Simulation summary

r2SCAN meta-GGA predicts that MgCd2ZnS4 (P-42m) has a formation energy of -1.07 eV per atom.